{"formula": "NH3 adsorbed on Rh(111) precovered with 1.9 (EtCp) per nm²", "case": "1.57 nm² cell", "xc": "optB88-vdW//rev-vdW-DF2", "remark": "the same calculation in rev-vdW-DF2 missed its lab check on clean surfaces; the clean surface's cell may differ in width", "change in adsorbate binding energy from the clean surface (positive = weakened, negative = strengthened) [eV]": 0.41}
{"formula": "SiH2Cl adsorbed on Si-terminated tetragonal MoSi2(112) precovered with 4.0 N(CH3)2 per nm²", "case": "lateral cell area: 1.24 nm²", "xc": "r2SCAN+rVV10//rev-vdW-DF2", "remark": "the same calculation in rev-vdW-DF2 missed its lab check on clean surfaces; an adsorbed state may be short-lived", "change in adsorbate binding energy from the clean surface (positive = weakened, negative = strengthened) [eV]": 0.46}
{"formula": "atomic H adsorbed on Al/Ni-terminated NiAl(110) precovered with 2.4 (Cp) per nm²", "case": "1.64 nm² cell", "xc": "optB88-vdW//rev-vdW-DF2", "remark": "the same calculation in rev-vdW-DF2 missed its lab check on clean surfaces; the search may have missed a lower arrangement of the layer; the clean surface's cell may differ in width", "change in adsorbate binding energy from the clean surface (positive = weakened, negative = strengthened) [eV]": 0.01}
{"formula": "MoO(C₆H₆)(ads) on O-precovered Mo(110) with an O areal density of 10.7 × 10^14 cm⁻²", "case": "lateral cell area: 1.12 nm²", "xc": "rev-vdW-DF2", "remark": "this method missed its lab check on clean surfaces; the layer rearranges into a higher form than its reference, and a lower one may exist; the layer has a lower arrangement that the search missed; it binds differently on the clean surface", "change in adsorbate binding energy from the clean surface (positive = weakened, negative = strengthened) [eV]": 1.15}
{"formula": "chd adsorbed on Ru(0001) precovered with 2.9 tmm per nm²", "case": "1.02 nm² cell, chd: 1,3-cyclohexadiene, tmm: trimethylenemethane", "xc": "RPBE//rev-vdW-DF2", "remark": "the same calculation in rev-vdW-DF2 missed its lab check on clean surfaces; it binds differently on the clean surface", "change in adsorbate binding energy from the clean surface (positive = weakened, negative = strengthened) [eV]": 0.93}
{"formula": "Ir(acac)3 adsorbed on Ir(111) precovered with 3.7 NH per nm²", "case": "1.61 nm² cell, acac: acetylacetonate", "xc": "rev-vdW-DF2", "remark": "this method missed its lab check on clean surfaces; the search may have missed a lower arrangement of the layer; it binds differently on the clean surface", "change in adsorbate binding energy from the clean surface (positive = weakened, negative = strengthened) [eV]": 1.04}
{"formula": "SiH3N(CH3)2 adsorbed on Ni-terminated δ-Ni2Si(100) (axes b < a < c) precovered with 1.3 iPr-amd per nm²", "case": "1.57 nm² cell, iPr-amd: N,N'-diisopropylacetamidinate", "xc": "RPBE//rev-vdW-DF2", "remark": "the same calculation in rev-vdW-DF2 missed its lab check on clean surfaces; the surface itself rearranges; the layer rearranges into a higher form than its reference, and a lower one may exist; an adsorbed state may be short-lived; it may split as it lands; the clean surface's cell may differ in width", "change in adsorbate binding energy from the clean surface (positive = weakened, negative = strengthened) [eV]": 0.60}
{"formula": "SiH₄ surface species on the silicon termination of C54-TiSi₂(111) with CH₃CH(CH₃)O preadsorbed at an areal density of 4.4 nm⁻²", "case": "lateral cell area: 1.36 nm²", "xc": "r2SCAN+rVV10//rev-vdW-DF2", "remark": "the same calculation in rev-vdW-DF2 missed its lab check on clean surfaces; the surface itself rearranges; the layer rearranges into a lower form than its reference; an adsorbed state may be short-lived; it may split as it lands; a pose with a barely broken bond is lower; the search may have missed a lower arrangement of the layer", "change in adsorbate binding energy from the clean surface (positive = weakened, negative = strengthened) [eV]": 0.05}
{"formula": "atomic Cl adsorbed on Si-terminated Mo3Si(110) precovered with 3.0 C6H6 per nm²", "case": "2.03 nm² cell", "xc": "optB88-vdW//rev-vdW-DF2", "remark": "the same calculation in rev-vdW-DF2 missed its lab check on clean surfaces; the clean surface's cell may differ in width", "change in adsorbate binding energy from the clean surface (positive = weakened, negative = strengthened) [eV]": -0.20}